Calculated properties

InScAlN3 (No. 12) | RS-DDH | calculated band-gap energy 3.2 eV
MgHfF6 (No. 225) | SCAN+rVV10 | volume 15 Å3/atom
Zr6CuAg (Pm-3) | r2SCAN+SOC | formation energy 0.0 eV/atom
FrKI2 (R-3m), +1.5% biaxial strain in the (0001) plane | r²SCAN | unit-cell edge length a 5.346 Å | length of lattice vector c 25.98 Å | density 3.997 g cm⁻³ | mean nearest-neighbour distance 3.698 Å | shortest K–neighbor distance in the first coordination shell 3.620 Å | longest K bond length in the first coordination shell 3.620 Å
Sr2Zn2OSe2F2 (No. 139) | GGA-PBEsol (remark: without LO-TO splitting) | highest-frequency Γ mode without LO–TO splitting 416 cm^-1
ordered SnSi1.5Ge0.5C2 (No. 160) | optB88-vdW | formation energy 0.5 eV/atom
Ta5Ge (No. 65), lattice fixed to that of Ta5Sn | LDA | electronic DOS in a window of about ±0.2 eV centered on the Fermi energy 0.789 states/eV per atom
LiLa2AuO2Se2 (P-4m2), +0.8% biaxial strain in the (001) plane | r2SCAN+D3(BJ)-ATM | lowest zone-center optical phonon frequency (negative if imaginary) 21.95 cm^-1 | average high-frequency dielectric constant 6.865 | zero-frequency electronic refractive index (directional average) 2.620